CuPtCoMn (space group Pmmm)
functional: LDA
remark: doubtful
mean Fermi velocity: 2.630 10⁵ m/s

IrAuAg2 (space group Pmm2)
functional: PBEsol
remark: doubtful
mean Fermi velocity: 4.170 10⁵ m/s

WC-type HfN
functional: r2SCAN
remark: doubtful
mean Fermi velocity: 3.463 10⁵ m/s

Cu₂Ir (space group P-3m1), -4.5% biaxial strain in the (0001) plane
functional: SCAN
remark: doubtful
mean Fermi velocity: 5.524 10⁵ m/s

Bi (space group P4/nmm), at 2 GPa
functional: PBEsol
remark: doubtful
mean Fermi velocity: 13.68 10⁵ m/s

delafossite CoPdO₂
functional: LDA
mean Fermi velocity: 5.049 10⁵ m/s

PtMg2 (space group Fm-3m)
functional: PBEsol
remark: doubtful
mean Fermi velocity: 9.758 10⁵ m/s

Be3Ga (space group P-6m2)
functional: revPBE
remark: doubtful
mean Fermi velocity: 11.85 10⁵ m/s